When AgCuPS4 [I-4] (-1.5% biaxial strain in the (001) plane) is calculated with DFT-PBEsol (remark: without LO-TO splitting), the maximum zone-center phonon frequency (no LO-TO splitting) is 525 cm-1.
When SrMg₂CuGa [I4mm] is calculated with DFT (LDA), the cell volume per atom is 21.7 A^3/atom.